| crystal | space group | functional | remark | lowest zone-center optical phonon frequency (negative if imaginary) [cm-1] |
|---|---|---|---|---|
| AlNiAuMn | Pmmm | DFT-PBEsol | not the ground state | 64.11 |